When tetragonal Ag2 Al1 Ti1 (P4/mmm) is calculated with HISS (remark: without LO-TO splitting), the highest phonon wavenumber at q = 0 (without LO–TO splitting) is 237 cm-1.

We ran PET-OMat-S (machine-learned potential) on cubic Hf1 O1 S1 (P213) ([001] axis strained uniaxially by +3%) and found that its elastic strain energy is 5.884 meV atom⁻¹ and its uniaxial stress (tension positive) is 4.019 GPa.

We ran GFN1-xTB (tight binding) on tetragonal O5 Ti4 (I4/m) (under biaxial strain of +1% in the (100) plane) and found that its V/N is 10.0 Å³/atom.

When trigonal Cd2 S3 Zn1 (P3m1) is calculated with Stillinger-Weber (force field), the shear modulus (VRH average) is 39.65 GPa, the aggregate Young's modulus Y (VRH) is 100.9 GPa, the elastic stiffness constant C11 is 133.7 GPa, the elastic stiffness constant C12 is 45.51 GPa, the elastic stiffness constant C13 is 43.09 GPa and the elastic stiffness constant C33 is 132.6 GPa.

We ran revPBE0 on AlTaO4 (P1) (on the lattice of GaTaO4) and found that its calculated Eg is 5.33 eV.

When rhombohedral Pb2 Se5 Zn3 (R3m) (under 3 GPa) is calculated with DFT-LDA, the me* is 0.70 m_e.

We ran DD-r2SCANH on rhombohedral H1 Nb1 S1 Se1 (R3m) ([11-20] axis strained uniaxially by -4.5%) and found that its calculated minimum direct band gap is 2.995 eV.

When trigonal I1 Mg1 O6 Tl1 (P312) is calculated with HSE06 hybrid DFT, the calculated minimum direct band gap is 2.280 eV.

We ran rVV10+U on tetragonal Cu1 Li2 P1 S4 (I-42m) and found that its V/N is 18.7 Å³/atom.

We ran DFT (PBEsol) on cubic Br2 Mg1 (Fm-3m) and found that its V/N is 25.6 Å³/atom.

We ran r2SCAN+SOC on In (R-3m) and found that its mean density of states in a window of roughly ±0.2 eV centred on EF is 0.459 states/eV per atom and its mean Fermi speed is 12.44 10⁵ m/s.

When Mg2Au2Ga (Immm) (+2% biaxial strain in the (010) plane) is calculated with r2SCAN meta-GGA, the mean density of states in a window of roughly ±0.2 eV centred on EF is 0.278 states/eV per atom, the elastic strain energy is 5.252 meV atom⁻¹ and the mean in-plane stress σ∥ (positive = tensile) is 2.295 GPa.

When tetragonal Cd4 Mn1 Pd5 (P4/mmm) (ferromagnetic (001) planes stacked antiferromagnetically) is calculated with HSE06 hybrid DFT, the V/N is 16.8 Å³/atom.

When tetragonal Ca2 Nb1 O4 (I4/mmm) is calculated with HSE06 hybrid DFT, the V/N is 13.4 Å³/atom.

When rhombohedral Ge2 Si3 Sn2 (R3m) (under biaxial strain of -0.8% in the (0001) plane) is calculated with SevenNet-l3i5 (machine-learned potential), the elastic strain energy is 1.195 meV atom⁻¹ and the mean in-plane stress σ∥ (positive = tensile) is -0.951 GPa.

When orthorhombic Au5 Cr3 (Cmmm) (under 4 GPa) is calculated with DFT (PBEsol) (remark: not the ground state), the cell parameter a is 7.122 Å, the b-axis lattice constant is 8.401 Å, the lattice parameter c is 4.250 Å, the D_calc is 14.90 g/cm^3, the avg. NN distance rNN is 2.714 Å and the shortest Cr–neighbor distance in the first coordination shell is 2.649 Å.

We ran GLLB-SC on orthorhombic Al3 Ga1 P4 (Pmm2) and found that its calculated minimum direct band gap is 2.738 eV.

We ran r2SCAN meta-GGA on LaSc3O6 (Imm2) (+1% biaxial strain in the (010) plane) and found that its distance from O to its farthest first-shell neighbor is 2.234 Å and its εzz (z normal to the (010) plane) is -0.863 %.

When rhombohedral Ga1 Mn1 Rh1 Ru1 (R3m) (under 12 GPa) is calculated with DFT (PBEsol), the mean density of states in a window of roughly ±0.4 eV centred on EF is 0.609 states/eV per atom and the largest local magnetic moment (spin contribution) is 3.018 Bohr magnetons.

We ran Stillinger-Weber (force field) on trigonal Cd2 Hg2 S1 Se3 (P3m1) and found that its K0 is 55 GPa.

When monoclinic Mo1 N5 Zr5 (C2/m) is calculated with r2SCAN meta-GGA, the V/N is 12.8 Å³/atom.

When orthorhombic Cu1 Ta9 (Cmmm) (under 1.5 GPa) is calculated with r2SCAN meta-GGA, the V/N is 17.4 Å³/atom.

When Mn7In2O6 (C2/m) is calculated with r2SCAN+rVV10 (remark: doubtful: it includes the strain energy of another functional's geometry), the E_f is -1.43 eV atom⁻¹.

We ran DFT (PBEsol) on Ba2SnTe3 (P-3m1) (remark: without LO-TO splitting) and found that its highest phonon wavenumber at q = 0 (without LO–TO splitting) is 126 cm-1.